First-principles data

1. tetragonal YPS4 (space group I-4), on the lattice of InPS4: r2SCAN theoretical E_g^dir 2.800 eV
2. B2 ScCu: PBEsol K_0 98 GPa
3. TaNbB2 (space group P-6m2): r2SCAN density ρ 8.391 g/cm3, average nearest-neighbor distance 2.224 angstrom, a-axis length 3.851 angstrom, c-axis lattice parameter 4.552 angstrom, ⟨d⟩ from the B site to its 5 NNs 2.245 angstrom
4. tetragonal Mo2NbCN2 (space group I4mm): r2SCAN ρ_0λ along c 49.96 10⁻¹⁶ Ω m²
5. zinc-blende GaP (space group F-43m): LDA average electron effective mass 0.30 mₑ; vs observed: electron mass 0.35 m_e (298 K)
6. hexagonal InCu2Sb (space group P-6m2): LDA (VWN) average DOS within approximately ±0.2 eV of the Fermi level 0.302 states/eV per atom, average v_F 10.07 10⁵ m/s
7. beta-SiC, at 15 GPa: GW (G₀W₀@PBE) theoretical E_g^dir 5.718 eV; vs observed: SiC (cubic, F-43m) at ambient pressure: smallest direct gap 6.0 eV (300 K)
8. tetragonal PbTiO3 (space group P4mm), at 5 GPa: HSE06 theoretical VBM–CBM gap 2.75 eV